* cubic NiS2: r2SCAN-L computed bandgap 0.24 eV [expt.: band gap 0.3 eV (pyrite)]